DFT results

At the SevenNet-l3i5 (machine-learned potential) level, the (101) surface plane of MoSi2-type Au<sub>2</sub>Al (slab thickness = 6.2 Å) shows a surface energy of 0.83 J/m2.
According to HSE, Sn substituting for Y in beta-Y2Si2O7 (space group C2/m) (1 in 6) has a calculated widest gap near the Fermi level of 2.958 eV, a calculated gap between filled and empty levels of 1.333 eV, a net spin moment of the cell of 1 μB and a largest spin moment on one atom of 0.259 μB.
At the HSE level, Ge2TeSeS5 (space group Cm) (remark: doubtful: it includes the strain energy of another functional's geometry) shows an energy of formation of -0.03 eV/atom.
According to r2SCAN+rVV10, Cd<sub>Cu</sub> (site 2 of 3) in ScCu<sub>2</sub>InO<sub>4</sub> (space group C2/m) (1 in every 8 substituted) has a substitution energy of 0.59 eV.